Calculated properties

orthorhombic Fe2BiSbO8 (Immm)
functional: LDA+U
remark: not the ground state; doubtful: it includes the strain energy of another functional's geometry
formation energy referenced to the Cmmm phases of FeBiO4 and FeSbO4: 5.715 meV per atom